When Ge2BiSbSe5 (Cm, #8) is calculated with PBEsol (remark: doubtful: the cell and its end members may not have kept one structure), the energy relative to the composition-weighted average of Ge2Bi2Se5 and Ge2Sb2Se5 in their Cm forms is 1.556 meV per atom.